First-principles data

monoclinic Fe₃Pt₂Ni [C2/m], P = 3 GPa | hybrid DFT (HSE06) | net spin moment 1.87 μ_B/atom
orthorhombic MoFeGa [Imm2], up-up-down magnetic order | optB86b-vdW | net spin moment 0.00 μ_B/atom
cubic NbMnRuGa [F-43m], biaxial ε∥ = -3%, (001) plane | r2SCAN+rVV10 | net spin moment 0.24 μ_B/atom
trigonal RuAl₄Ni₅ [P3m1] | PBEsol+SOC | net spin moment 0.18 μ_B/atom
tetragonal LaMnNP [P4/nmm], FM spin arrangement | hybrid DFT (HSE06) | net spin moment 0.49 μ_B/atom
triclinic Cd₂CuC₁₀N₄O₈H₁₄Cl₄ [P-1] | BEEF-vdW | net spin moment 0.02 μ_B/atom
tetragonal Mn₂RuAuSb₂ [P-4m2] | rMS-RPBEl | net spin moment 1.29 μ_B/atom
Rb2NaHoF6 [I4/m] | DFT (PBEsol) | net spin moment 0.40 μ_B/atom
monoclinic CoRuCu₁₀ [Cm], Cm atomic arrangement | hybrid DFT (HSE06) | net spin moment 0.24 μ_B/atom
orthorhombic Gd₄PtHg₂Ga [Pmmm], uniaxial strain ∥ [010]: -2.25% | HISS | net spin moment 3.66 μ_B/atom
trigonal Na₂IrF₆ [P-31m], biaxial ε∥ = +1%, (0001) plane | mBEEF | net spin moment 0.11 μ_B/atom
TaWCo3Cu [R3m] | DFT (PBEsol) | net spin moment 0.06 μ_B/atom
monoclinic MoVPt₂S₈ [P2], lattice fixed to that of MoVPt₂Se₈ | hybrid DFT (HSE06) (remark: doubtful) | net spin moment 0.08 μ_B/atom
hexagonal HfVSi [P-62m] | r2SCAN+SOC | net spin moment 0.39 μ_B/atom
rhombohedral FeZnPb₂O₆ [R3], uniaxial ε_[0001] = +3%, ε⊥ = 0 | vdW-DF-cx | net spin moment 0.41 μ_B/atom
hexagonal FeCo₄Pt [P6/mmm] | PBEsol+SOC | net spin moment 1.63 μ_B/atom
tetragonal TiMnRh₂ [P4/mmm] | MS0 (remark: not the ground state) | net spin moment 1.16 μ_B/atom
orthorhombic Fe₉Mo₃Co₂ [Amm2], P = 10 GPa | DFT (PBEsol) | net spin moment 1.36 μ_B/atom
cubic WNi₇ [Fm-3m], uniaxial ε_[111] = +2.4%, ε⊥ = 0 | DFT-LDA (remark: doubtful) | net spin moment 0.00 μ_B/atom
CaRhCoP2 [I-4m2], +1.5% biaxial strain in the (100) plane, other dimensions held | DFT (r2SCAN) | net spin moment 0.22 μ_B/atom
trigonal InMnVF₆ [P312], uniaxial ε_[11-20] = -3.6%, ε⊥ = 0 | rMS-RPBEl | net spin moment 0.78 μ_B/atom
rhombohedral PbRhF₆ [R-3] | DFT (r2SCAN) | net spin moment 0.12 μ_B/atom
Mg2VPN4 [Fmm2] | optB86b-vdW | net spin moment 0.00 μ_B/atom
cubic NpIn₃ [Pm-3m] | TASK | net spin moment 0.00 μ_B/atom
tetragonal Cr₃FeCo₄ [I4/mmm], biaxial ε∥ = +1.5%, (001) plane | DFT (r2SCAN) (remark: doubtful) | net spin moment 0.00 μ_B/atom
monoclinic HfMnAu₆ [C2/m], uniaxial ε_[010] = +3.6%, ε⊥ = 0 | DFT (PBEsol) | net spin moment 0.54 μ_B/atom
hexagonal LaGdNi₄Ga₂ [P-6m2] | DFT (r2SCAN) | net spin moment 0.90 μ_B/atom
hexagonal Mn₄CuC₂As [P-6m2] | HISS | net spin moment 1.88 μ_B/atom
Am2O2BrCl [P4mm], +1% biaxial strain in the (100) plane | hybrid DFT (HSE06) | net spin moment 2.00 μ_B/atom
tetragonal CrPt₄AuP [P4/mmm], lattice fixed to that of CrPt₄CoP | AM05 | net spin moment 0.53 μ_B/atom
tetragonal FePt₂Cd [P4/mmm] | DFT (r2SCAN) | net spin moment 1.00 μ_B/atom
orthorhombic Mn₃Sn₂ [Pnma], under biaxial strain of -2.25% in the (001) plane, other dimensions fixed | HSE12 | net spin moment 2.53 μ_B/atom